the phosphorus–krypton neutral-atom pair in isolation (lowest state found, E_int/Vnn, with Vnn the nuclear repulsion energy) was studied in scalar-relativistic r2SCAN (remark: not checked against measurements), where its screening function χ at an internuclear separation of 1.1 Å equals 0.0109, its screening function χ at an internuclear separation of 1.2 Å equals 0.00801, its screening function χ at an internuclear separation of 1.3 Å equals 0.00582, its screening function χ at an internuclear separation of 1.4 Å equals 0.00420, its screening function χ at an internuclear separation of 1.5 Å equals 0.00304 and its screening function χ at an internuclear separation of 1.6 Å equals 0.00221.

Within optB88-vdW//rev-vdW-DF2, Ru(EtCp)(dmpd) adsorbed on Ru(0001) (dmpd: 2,4-dimethylpentadienyl) (remark: the same calculation in rev-vdW-DF2 missed its lab check; an adsorbed state has a lower form, perhaps behind a barrier) is found to have an adsorption energy E_ads (negative = bound) of -1.49 eV and a ΔEf (vs. Ru(s), CH4(g), H2(g)) of 12.59 eV.

Within r2SCAN, a-In-Ga-Zn-O (In:Ga:Zn = 2:1:3) containing an O_i defect (at a site where it rests at charge 0 as a peroxide ion, with O bonded to In at 2.16 Å, In at 2.25 Å, In at 2.29 Å, and O bonded to Zn at 2.07 Å, Zn at 2.10 Å, Fermi level at the conduction band minimum, against ½O2) (remark: a learned potential made the glass; not checked against measurements, and a related check on crystals missed; one site in one model; includes a lasting rearrangement of the glass) is found to have a formation energy at charge -2 of -0.47 eV.

initially bare CoSi2(111), ending in a Si-Co-Si trilayer, after adsorbing 24.6 H per nm² (surface area of 1.10 nm² per cell) was studied in r2SCAN+rVV10 (remark: a rebuilt layer, which a real surface needn't reach), where its ⟨q_Bader⟩ before modification, lifted surface Si bonded to 3 added H equals 0.41 e, its ⟨q_Bader⟩ after modification, lifted surface Si bonded to 3 added H equals 2.32 e, its average length of the intact Si–Co back bonds before surface modification (lifted surface Si bonded to 3 added H) equals 2.260 Å and its mean intact Si–Co back-bond length after modification for a raised surface Si atom bound to 3 added H equals 2.380 Å.